Sn3Sb (Pmmm, No. 47) by r2SCAN (remark: doubtful) → mean magnitude of the group velocity on the Fermi surface 9.565 10⁵ m/s